DFT results

Calculations on a sheet of Sc2Se3 with HSE06+BSE yield a binding energy of the lowest direct exciton of 0.517 eV and an energy of the lowest bright exciton of 2.320 eV.

Calculations on rhombohedral NaLiTa₂O₆ in R3 (2 + 2 superlattice) with G0W0+BSE yield a binding energy of the lowest direct exciton of 0.571 eV and a refractive index at 589 nm with excitons of 2.268.

Calculations on orthorhombic Na₂SiO₃ in Cmc2₁ with G0W0+BSE yield a binding energy of the lowest direct exciton of 1.207 eV, an energy of the lowest bright exciton of 6.436 eV and a refractive index at 589 nm with excitons of 1.550. In experiments on it, the refractive index is 1.52 (orthorhombic, single listed value).

With HSE06+BSE, we obtain for orthorhombic RbF in Cmcm a binding energy of the lowest direct exciton of 1.435 eV, an energy of the lowest bright exciton of 6.637 eV and a refractive index at 589 nm with excitons of 1.535. In the lab, RbF (Fm-3m) shows an exciton binding energy of 800 meV (Frenkel exciton) and a refractive index of 1.346 (at 10000 nm).

Calculations on monoclinic ScGaNb₂O₈ in P2 (1 + 1 superlattice) with HSE06+BSE yield a binding energy of the lowest direct exciton of 0.545 eV, an energy of the lowest bright exciton of 4.313 eV and a refractive index at 589 nm with excitons of 2.348.

With HSE06+BSE, we obtain for a sheet of GeP a binding energy of the lowest direct exciton of 0.503 eV and an energy of the lowest bright exciton of 2.363 eV.

Calculations on orthorhombic RbKCu₂C₄ in Pmmm (2 + 2 superlattice) with HSE06+BSE yield a binding energy of the lowest direct exciton of 0.904 eV, an energy of the lowest bright exciton of 2.452 eV and an onset of strong absorption (10 per μm) of 2.459 eV.

Calculations on orthorhombic LaAgO₃ in Ama2 with HSE06+BSE (remark: doubtful) yield a binding energy of the lowest direct exciton of 0.898 eV and an energy of the lowest bright exciton of 2.157 eV.

Calculations on orthorhombic Li₂MnCl₄ in Cmmm with HSE06+BSE yield a binding energy of the lowest direct exciton of 1.277 eV, an energy of the lowest bright exciton of 5.143 eV and a refractive index at 589 nm with excitons of 1.812.

Calculations on MgTiO3 in Cmcm with HSE06+BSE yield a binding energy of the lowest direct exciton of 0.554 eV and a refractive index at 589 nm with excitons of 2.385. When MgTiO3 (geikielite (hexagonal), R-3) is measured, the refractive index is 2.19 (mean index).

With HSE06+BSE, we obtain for hexagonal BaHOCl in P6₃mc a binding energy of the lowest direct exciton of 0.961 eV, an energy of the lowest bright exciton of 5.545 eV and a refractive index at 589 nm with excitons of 1.796.

Calculations on α-CaF₂ with HSE06+BSE yield a binding energy of the lowest direct exciton of 1.420 eV, an energy of the lowest bright exciton of 8.178 eV and a refractive index at 589 nm with excitons of 1.574. When it is measured, the exciton binding energy is 1 eV (single crystal, from exciton peak to conduction band bottom, spectra accuracy about 0.6 eV, X-ray emission/quantum yield spectra) and the refractive index is 1.434 (fluorspar, at 589 nm).